Experiment gives CrTe3 (P21/c) a band gap of 0.9 eV (monolayer, film, approximate, MBE-grown). r2SCAN+rVV10 gives CrTe₃ (P3̄1m, No. 162) a theoretical smallest valence-to-conduction band separation at the same k-point of 0.51 eV. r2SCAN predicts that Sr₄ZnO₅ (P3̄m1, No. 164) has a magnetic moment of 0.00 μB/atom. r2SCAN predicts that V₂MoC₃ (P6₃/mmc, No. 194) has a bulk elastic modulus of 332 GPa. r2SCAN+U gives aeschynite-type DyCrWO₆ (remark: 4f moments left out) a max. atomic moment of 2.38 Bohr magnetons, a magnetization of 0.00 T and an energy by which FM order is favored over the best competing order of -3 meV per magnetic atom. r2SCAN gives a (111)-oriented surface of TiFe₄ZnSi₂ (P4/mmm, No. 123) a vacuum work function of 4.28 eV. In the lab, SrY2Se4 (CaFe2O4 type, Pnma) shows a density of 5 g/cm³ (X-ray density). r2SCAN predicts that SrY₂Se₄ (P2/c, No. 13) has a crystallographic density D_x of 4.50 g cm⁻³ and an E_coh of 5.14 eV/atom. r2SCAN predicts that Mn3FeS4 (Pmn21) has a magnetic moment of 0.12 μB/atom. r2SCAN gives a (010)-oriented surface of FeCo₃ (Immm, No. 71) a surface energy γ of 2.51 J/m2. HSE06 gives Sr2MnO3 (Pca21) a theoretical band gap E_g of 2.50 eV. r2SCAN gives the (11-2) surface of La2MgGeO6 (P21/c) a surface energy γ of 1.27 J/m2. r2SCAN+rVV10 gives Al₂NbVTe₆ (C2/c, No. 15) an average volume per atom of 27.3 Å³/atom. HSE06 predicts that Hf9Zr5Ge2O32 (P1) has a theoretical smallest valence-to-conduction band separation at the same k-point of 5.70 eV, a theoretical band-gap energy (incl. SOC) of 5.68 eV, a crystallographic density D_x of 8.55 g cm⁻³ and an energy relative to competing phases of 28 meV atom⁻¹. Experimentally, Sb2S3 (Pnma) has an electronic permittivity of 7.2 (in the basal plane, 320 K, infrared reflectance). r2SCAN gives stibnite Sb₂S₃ (Pnma, No. 62) a high-frequency dielectric constant ε_∞ (r2SCAN) of 11.17. r2SCAN+rVV10 gives SbSiTe4 (P-1) an average volume per atom of 33.2 Å³/atom. r2SCAN+U predicts that szmikite (MnSO₄·H₂O) has a shear elastic modulus of 21 GPa and a Young's modulus E of 55 GPa. r2SCAN gives ordered IrSn₀.₅Si₀.₅ (Pmmn, No. 59) a shear elastic modulus of 81 GPa and a Young's modulus E of 214 GPa. r2SCAN+rVV10 predicts that a (100)-oriented surface of CsMoO₃F (P4̄2₁m, No. 113) has a surface energy γ of 0.48 J/m2. r2SCAN predicts that Mg6Ga2O9 (R-3m) has an average volume per atom of 10.1 Å³/atom. r2SCAN predicts that Mg₃Pt₃Te₄ (Cmmm, No. 65) (non-spin-polarized) has a crystallographic density D_x of 7.46 g cm⁻³, an E_coh of 3.25 eV/atom and a Fermi-level density of states of 0.497 per eV per atom. r2SCAN gives Tl₅Si₂ (I4/mmm, No. 139) a magnetic moment of 0.00 μB/atom. r2SCAN predicts that CeOsIr (Imma, No. 74) has an average volume per atom of 18.2 Å³/atom. G0W0 from HSE06 with spin-orbit coupling predicts that BaPbSn (P2/m, No. 10) (start: HSE06) has a G₀W₀ margin of the topological class of 0.58 eV, an E_inv (G0W0, negative for inverted bands) of -2.03 eV and a lasting inversion energy from one-shot GW of -0.58 eV. r2SCAN+rVV10 gives ZnFeAl₂Te₆ (P1, No. 1) a magnetic moment of 0.00 μB/atom. r2SCAN gives Cd4BeO5 (P1) a crystallographic density D_x of 7.09 g cm⁻³, an energy relative to competing phases of 150 meV atom⁻¹ and an E_coh of 3.68 eV/atom. r2SCAN gives V2AuGe (P1) an E_form of -0.26 eV/atom. r2SCAN+rVV10 predicts that BiCu₃SnS₄ (Pm, No. 6) has a magnetic moment of 0.00 μB/atom. r2SCAN+DMFT at 600 K with J = 0.62 eV and a fixed double counting, paramagnetic gives Cr₂GaN MAX phase (j: 0.62, double counting: fixed, bands: r2scan, kelvin: 600) a paramagnetic DMFT band gap of 0.0 eV, a largest dynamically screened local magnetic moment along a single axis in the paramagnetic phase (DMFT) of 1.38 Bohr magnetons and a max. local √⟨m_z²⟩ (DMFT) of 2.35 Bohr magnetons. r2SCAN predicts that LiGe (R3̄m, No. 166) has a magnetic moment of 0.00 μB/atom. r2SCANh predicts that GaAlO₃ (R3c, No. 161) has an E_form of -2.71 eV/atom. r2SCAN gives gamma-LaB₃O₆ (non-spin-polarized) a shear elastic modulus of 110 GPa and a Young's modulus E of 268 GPa. r2SCAN gives D019 Mn₃Ga an E_form of -0.15 eV/atom. PET-MAD, harmonic, on a structure that the potential relaxed and DFT didn't predicts that Nb5CuB3 (Pmc21) has a frequency of the softest zone-centre optic mode with a machine-learning interatomic potential (negative when imaginary) of 25 cm^-1, an ω_max(Γ) (MLIP, no LO-TO splitting) of 672 cm^-1, a phonon ω_min over cell-doubling q (ML potential, < 0 if imaginary) of -32 cm^-1, a wavenumber of the largest imaginary mode from a machine-learned force field (written as negative, 0 if absent) of -32 cm^-1 and a MLIP maximum phonon frequency of 672 cm^-1.